crystal, symmetry, system, experiment, theory, theoretical band gap [eV]
SiGe3O8, C2, -, -, PBE+D3, 3.63
(010) ordered GaP₀.₂₅As₀.₂₅Sb₀.₅ surface, Cm, film 10.3 angstroms in thickness, -, PBEsol, 0.60
ordered ZnSn₀.₅Ge₀.₅O₃, R3, -, -, PBE, 1.58
SnGeSb4Te4Se4, -, sheet, -, PBE, 0.19
Re3Se4Cl, P-1, -, "optical gap = 1.48 eV (indirect, exfoliated multilayer flakes)", PBE+D3(BJ), 0.94
alpha-NaS, -, -, -, revTPSS, 1.09
(100) SrGa₄ surface, I4/mmm, film 8.8 angstroms in thickness, -, PBEsol, 0.00
HfS₂, P6₃mc, -, HfS2 (P-3m1): band gap = 1.9 eV, HSE06, 1.74